Calculated properties

With r2SCAN, we obtain for NbMoSi (space group Pnma) a ρλ along the worst axis of 17.8 ×10⁻¹⁶ Ω m². With r2SCAN, we obtain for AmTi2O6 (space group C2/m) an electric field gradient (EFG) V_zz at titanium nuclei of -0.85 ×10²¹ V/m², a η_Q(Ti) of 0.38, a Ti quadrupolar coupling constant C_Q (absolute value) of 5.10 MHz and a frequency of the uppermost Ti NQR line of 1.08 MHz. Calculations on LaFeCoGe2 (space group I-4m2) with r2SCAN yield a nearest-neighbour bond length d(Co–Ge) of 2.41 Å, a nearest-neighbour bond length d(Fe–Ge) of 2.41 Å and a nearest-neighbour bond length d(La–Ge) of 3.24 Å. With r2SCAN, we obtain for PuTcB2 (space group Pnma) a ρλ along the worst axis of 65.9 ×10⁻¹⁶ Ω m². With r2SCAN+U, we obtain for CrSiO2 (space group P2/c) an avg. Bader vol. (Cr) of 7.4 Å^3, an avg. Bader vol. (Si) of 13.6 Å^3 and an avg. Bader vol. (O) of 10.8 Å^3. With r2SCAN, we obtain for Ca2ZnIn (space group P4/mmm) an ω_p of 5.58 eV, a v_F,rms of 7.77 ×10⁵ m/s, a product of electrical resistivity ρ and carrier mean free path λ of 13.5 ×10⁻¹⁶ Ω m², a lowest plasma frequency ω_p of 4.42 eV, a ħω_p (max) of 6.08 eV and a ρ × λ (best axis) of 11.8 ×10⁻¹⁶ Ω m². Calculations on V2RuPt (space group Cmmm) with r2SCAN yield a nearest-neighbour bond length d(V–Ru) of 2.52 Å, a V–V nearest-neighbor distance of 2.57 Å and a nearest-neighbour bond length d(V–Pt) of 2.65 Å. With r2SCAN, we obtain for Rh6IrCu (space group C2/m) a nearest-neighbour bond length d(Rh–Cu) of 2.65 Å, a nearest-neighbour bond length d(Rh–Ir) of 2.66 Å and a Rh–Rh nearest-neighbor distance of 2.66 Å. Calculations on Tl2BeBr4 (space group P21/m) with r2SCAN+rVV10 yield a cell volume per atom of 30.1 A^3/atom. Calculations on Cs2Hf2O5 (space group C2/m) with r2SCAN + spin-orbit coupling yield a spin splitting of the valence band of 0.00 meV, a linear-in-k valence-band spin-splitting parameter of 0.00 eV Å, a conduction band spin-splitting energy of 0.00 meV and a conduction-band spin-splitting coefficient α of 0.00 eV Å. Calculations on K2PmErTe4 (space group P2/m) with r2SCAN+rVV10 yield an energy separation ΔE to the next valence band of 0.00 eV. Calculations on TlCdI3 (space group Pnma) with r2SCAN+rVV10 yield a second-order elastic constant C44 of 11.9 GPa, a second-order elastic constant C55 of 9.2 GPa and a second-order elastic constant C66 of 15.4 GPa. With HSE06, we obtain for C6H20Cl2N4O4S (space group C2/c) a calculated minimum vertical gap between the valence and conduction bands of 5.78 eV and a calculated fundamental gap including spin–orbit effects of 5.75 eV. Calculations on C6H12MgO14P2 (space group P-1) with r2SCAN+rVV10 yield an effective electron mass at 4° to the a direction of 1.5 m_0 and an electron effective mass at 5° from the normal to the ac plane of 11 m_0. With r2SCAN, we obtain for BaAu3Ga (space group I4mm) an absorptive part ε_2 of the interband dielectric function averaged from 800 to 2500 nm of 40. Calculations on RbCe2Br7 (space group Cmmm) with HSE06 yield a calculated minimum vertical gap between the valence and conduction bands of 4.40 eV. With r2SCAN, we obtain for Li4VO4F (space group Cc) a nearest-neighbour bond length d(V–O) of 1.71 Å and a nearest-neighbour bond length d(Li–F) of 1.85 Å. With r2SCAN+U, we obtain for perovskite lutetium chromite an electron occupation of the 2p subshell per oxygen atom of 5.0 and a centre of gravity of the occupied O 2p states with respect to the top of the valence band of -3.37 eV. With r2SCAN, we obtain for HoMgSn (space group I4/mmm) a L* of 74, a color coordinate a* of -2, a colour coordinate b* of 2 and a chroma (C*_ab) of 3. Calculations on Na3TlAt4 (space group Cmmm) with r2SCAN+rVV10 yield an electric field gradient (EFG) V_zz at thallium nuclei of 1.15 ×10²¹ V/m² and a η_Q(Tl) of 0.78. Calculations on TlPuTe2 (space group R-3m) with r2SCAN+rVV10 yield a Pugh's ratio B/G of 2.05, a speed of sound (longitudinal) of 2.59 km s⁻¹, a transverse speed of sound of 1.41 km s⁻¹, a v_m of 1.57 km s⁻¹, a θ_Debye of 142 K and a minimum phonon thermal conductivity of 0.28 W/(m·K). Calculations on ZrCuP (space group I4/mmm) with r2SCAN yield an electric field gradient (EFG) V_zz at zirconium nuclei of -1.45 ×10²¹ V/m², a η_Q(Zr) of 0.00, a Zr quadrupolar coupling constant C_Q (absolute value) of 6.17 MHz, a frequency of the uppermost Zr NQR line of 1.85 MHz, an electric field gradient (EFG) V_zz at copper nuclei of -3.04 ×10²¹ V/m² and a η_Q(Cu) of 0.27. With r2SCAN+rVV10, we obtain for NaNpSeS (space group R3m) an ab-plane effective electron mass of 0.40 m_0 and an electron m* (∥ c) of 3.1 m_0. Calculations on GaTiF6 (space group P-1) with r2SCAN+U yield an effective density of states in the valence band at room temperature of 1.9e+21 cm⁻³. Calculations on the 193Ir nuclear gamma resonance (NGR) spectrum of Zr3NiIr2Ga2Al (space group Amm2) with r2SCAN yield an Ir IS vs. Ir metal of 1.76 mm/s. Calculations on Gd2Sc2Ge2O (space group I4/mmm) with r2SCAN yield an average Bader charge of Gd of 1.40 e, an average Bader charge of Sc of 1.54 e, an average Bader charge of Ge of -2.19 e and an average Bader charge of O of -1.49 e. Calculations on CrMn5Fe2 (space group I4/mmm) with r2SCAN yield an electric field gradient (EFG) V_zz at chromium nuclei of 0.12 ×10²¹ V/m², a η_Q(Cr) of 0.00, a Cr quadrupolar coupling constant C_Q (absolute value) of 0.436 MHz, a frequency of the uppermost Cr NQR line of 0.218 MHz, an electric field gradient (EFG) V_zz at iron nuclei of -7.48 ×10²¹ V/m² and a η_Q(Fe) of 0.38. With r2SCAN, we obtain for Sc2Ru4Ga3 (space group C2/m) a reflectivity for light of wavelength 450 nm of 48 %, a reflectivity for light of wavelength 550 nm of 49 %, a reflectivity for light of wavelength 633 nm of 51 % and a reflectivity for light of wavelength 650 nm of 52 %. Calculations on Ba8AuP5 (space group I-4) with r2SCAN + spin-orbit coupling yield a SOC-corrected r2SCAN band gap of 0.95 eV. Calculations on C4N5S3Cl3 (space group P21/m) with r2SCAN+rVV10 shifted to the HSE06 gap yield a calculated offset of the absorption onset above the band gap of 0.13 eV, a direct absorption onset at α = 10 μm⁻¹ of 2.49 eV, an α_direct at λ = 589 nm of 0.00 per μm and an ideal PCE at 0.5 μm absorber thickness (direct transitions only) of 13.3 %. With r2SCAN, we obtain for Ni8GaAs2 (space group C2/m) an average Bader charge of Ni of 0.00 e, an average Bader charge of Ga of 0.40 e and an average Bader charge of As of -0.21 e. Calculations on NiPt2Zn4 (space group R-3m) with r2SCAN yield a L* of 82, a color coordinate a* of 5, a colour coordinate b* of 6 and a chroma (C*_ab) of 8.